Computed values

Crystal, System, Method, Remark, Mean density of states in a window of roughly ±0.2 eV centred on E_F [states/eV per atom]
tetragonal tin monophosphide, "(100) slab, 5.8 Å film", DFT (PBE), doubtful, 0.715